{"formula": "TaRuCu", "sg": "#107", "xc": "PET-MAD-S 1.6 (machine-learned potential)", "heat of formation [eV/atom]": -0.18}
{"formula": "Cs2AuPbF6", "sg": "#225", "xc": "r²SCAN", "heat of formation [eV/atom]": -2.24}
{"formula": "NbAuPd", "sg": "#67", "xc": "GGA-PBEsol", "remark": "doubtful: it relaxed to a cell whose proportions differ from the given one's by over 8%", "heat of formation [eV/atom]": -0.14}
{"formula": "RbRhTe2", "sg": "#166", "xc": "LAK", "heat of formation [eV/atom]": -0.72}
{"formula": "ordered In0.25Ga0.5Al0.25P", "sg": "#12", "xc": "GGA-PBEsol", "heat of formation [eV/atom]": -0.07}
{"formula": "AgInSn", "sg": "#46", "xc": "r²SCAN", "heat of formation [eV/atom]": 0.05}
{"formula": "La4CSeS2", "sg": "#10", "xc": "HSE", "remark": "doubtful: it includes the strain energy of another functional's geometry", "heat of formation [eV/atom]": -1.78}
{"formula": "K2Na2Cd4BiAs3", "sg": "#107", "xc": "PET-OMat-S (machine-learned potential)", "heat of formation [eV/atom]": -0.32}
{"formula": "AgNCS", "sg": "#11", "xc": "r²SCAN+D3(BJ)", "heat of formation [eV/atom]": 0.19, "measured": "AgNCS (C2/c): formation enthalpy = 21.8 kcal/mol"}
{"formula": "CdLaZnIn2", "sg": "#107", "xc": "r²SCAN", "heat of formation [eV/atom]": -0.46}
{"formula": "AuAgCu", "sg": "#44", "xc": "r²SCAN+D3(BJ)-ATM", "heat of formation [eV/atom]": 0.02}
{"formula": "Pd8Te", "sg": "I4/mmm", "xc": "r²SCAN", "heat of formation [eV/atom]": -0.14}